{"compound": "laitakarite (Bi4Se3)", "space_group": "R-3m", "system": "neutral bismuth vacancy (next to 3 Bi and 3 Se), +0.8% biaxial (0001) strain, 28-atom supercell, Bi-rich conditions", "method": "PBE+D4", "remark": "doubtful: it includes the strain energy of another functional's geometry", "E_form [eV]": 1.59}
{"compound": "Hf2PtCu", "system": "(110) film, about 9 Å thick", "method": "PBE", "average DOS within approximately ±0.2 eV of the Fermi level [states/eV per atom]": 0.949}
{"compound": "Ca3AuN", "space_group": "Pm-3m", "system": "C substituting for N, 14.3% C", "method": "PBEsol", "unit-cell edge length a [Å]": 4.788, "average distance from the dopant site to its 6 nearest neighbors [Å]": 2.442, "per-atom volume change ΔV/V_0 [%]": 1.464}
{"compound": "FeNbSe4", "space_group": "Cm", "system": "sheet, 2 layers", "method": "r2SCAN+rVV10", "remark": "doubtful", "theoretical band gap E_g [eV]": 0.00}
{"compound": "ordered Cs0.75Rb0.25F", "space_group": "Pm-3m", "method": "HSE03", "theoretical largest gap near E_F [eV]": 6.891, "theoretical occupied-unoccupied gap [eV]": 6.891}
{"compound": "ordered Mg0.25Hg0.5Zn0.25S", "space_group": "P3m1", "method": "HSE06@PBE", "theoretical band gap E_g [eV]": 1.65}
{"compound": "ordered CsAuI2.5Br0.5", "space_group": "Fmm2", "method": "PBEsol", "remark": "doubtful", "CsAuBr3–CsAuI3 mixing energy (I4/mmm endmembers as reference) [meV/atom]": 0.086}
{"compound": "ZrWS4", "space_group": "P-6m2", "system": "substitutional indium impurity at the zirconium site, 1-in-4 replacement", "method": "LDA", "remark": "doubtful: it includes the strain energy of another functional's geometry", "ΔE_sub [eV]": 3.92}
{"compound": "ordered Zr0.5Ti0.5Si", "space_group": "Pmc21", "system": "(010) facet, 10.3 Å thick layer", "method": "PET-OMat-S (machine-learned potential)", "E_surf [J/m2]": 2.13}
{"compound": "delafossite silver indium oxide", "space_group": "R-3m", "system": "neutral indium vacancy, periodic cell with 28 atoms", "method": "PW91", "remark": "doubtful: the moment doesn't fit the electron count, so bands are partly filled on this k-mesh", "M_tot per cell [μ_B]": 1.12, "maximum local spin moment [μ_B]": 0.122}
{"compound": "Si5GeN8", "space_group": "Pm", "system": "neutral N vacancy (site 8 of 8), 28-atom cell", "method": "PBE", "remark": "doubtful", "M_tot per cell [μ_B]": 0.332, "maximum local spin moment [μ_B]": 0.054}
{"compound": "manganese aluminum boride MAB phase", "system": "substitutional molybdenum impurity at the manganese site, 10% Mo substitution", "method": "AM05", "average DOS within approximately ±0.4 eV of the Fermi level [states/eV per atom]": 0.650, "spin polarisation of the electronic states near the Fermi level [%]": 8.66, "M_tot per cell [μ_B]": 1.738, "maximum local spin moment [μ_B]": 0.273}